Computed values

According to ωB97M-V//ωB97X-D3(BJ), the gas-phase insertion TiF4 + SiHCl → Ti(SiHClF)F3 (remark: this method missed its lab check on transition metals' reaction enthalpies) has a 298 K reaction enthalpy of -117.7 kJ mol⁻¹, a reaction Gibbs free energy (T = 100 °C, p = 1 bar) of -66.1 kJ mol⁻¹, a reaction Gibbs free energy (T = 200 °C, p = 1 bar) of -51.1 kJ mol⁻¹, a reaction Gibbs free energy (T = 300 °C, p = 1 bar) of -36.1 kJ mol⁻¹ and a reaction Gibbs free energy (T = 400 °C, p = 1 bar) of -21.1 kJ mol⁻¹.
According to PBE0-D3(BJ)//ωB97X-D3(BJ), the protolysis reaction NbCl5(g) + CH3C(O)OH(g) → Nb(CH3C(O)O)Cl4(g) + HCl(g) (remark: the same calculation in ωB97M-V missed its lab check on transition metals' reaction enthalpies) has a 298 K reaction enthalpy of -20.8 kJ mol⁻¹.
At the ωB97M-V//ωB97X-D3(BJ) level, the homogeneous gas-phase protolytic reaction between Zr(OH)3Cl and H2O producing Zr(OH)4 and HCl (remark: this method missed its lab check on transition metals' reaction enthalpies) shows a 298 K reaction enthalpy of 38.0 kJ mol⁻¹, a reaction Gibbs free energy (T = 100 °C, p = 1 bar) of 34.4 kJ mol⁻¹, a reaction Gibbs free energy (T = 200 °C, p = 1 bar) of 33.8 kJ mol⁻¹, a reaction Gibbs free energy (T = 300 °C, p = 1 bar) of 33.3 kJ mol⁻¹ and a reaction Gibbs free energy (T = 400 °C, p = 1 bar) of 32.6 kJ mol⁻¹.
At the PW6B95-D3(BJ)//ωB97X-D3(BJ) level, the gas-phase ligand-exchange reaction Ti(CH3)Cl3 + AlI3 → TiCl3I + Al(CH3)I2 (remark: not checked against measurements) shows a 298 K reaction enthalpy of -15.8 kJ mol⁻¹.